Simulation summary

Formula & Space group & System & Functional & Result & lab value \\
\hline
AgB₄Ge & Pmmm, No. 47 & - & MACE-MPA-0 (machine-learned potential) & lowest ω_opt(Γ) (< 0 if imaginary) -221.3 1/cm & - \\
TiO₂ & P3₁21, No. 152 & - & PBEsol & lowest ω_opt(Γ) (< 0 if imaginary) 14.13 1/cm; average high-frequency dielectric constant 3.664; directionally averaged long-wavelength refractive index 1.914; refractive index difference n_e − n_o 0.036 & TiO2 (anatase, I41/amd): refractive index = 2.6 (at 589 nm, single value); TiO2 (rutile, P42/mnm): electronic permittivity = 7 (single crystal, direction not clearly stated), size of the birefringence = 0.29 (at 589 nm, uniaxial positive) \\
HgCdPCl & Pmm2, No. 25 & - & PBE & lowest ω_opt(Γ) (< 0 if imaginary) 51.16 1/cm & - \\
Sn₂Ge₅C & P3m1, No. 156 & - & PBE & lowest ω_opt(Γ) (< 0 if imaginary) 39.17 1/cm & - \\
hexagonal La₂O₃ & P3̄m1, No. 164 & +1% biaxial strain in the (0001) plane, other dimensions held & PBE & lowest ω_opt(Γ) (< 0 if imaginary) 95.28 1/cm; average high-frequency dielectric constant 4.746 & unstrained La2O3 (P-3m1): electronic permittivity = 4 (from refractive index squared) \\
ordered Sn₀.₅Ge₀.₂₅Si₀.₂₅ & Pmm2, No. 25 & - & PBE & lowest ω_opt(Γ) (< 0 if imaginary) 58.09 1/cm & - \\
Hf₂ScNaO₆ & I4̄2m, No. 121 & - & MACE-MPA-0+D3(BJ) (machine-learned potential) & lowest ω_opt(Γ) (< 0 if imaginary) -239.8 1/cm & - \\
zinc-blende HgSe & - & +2.4% biaxial strain in the (111) plane & MACE-MPA-0 (machine-learned potential) & lowest ω_opt(Γ) (< 0 if imaginary) 92.79 1/cm & - \\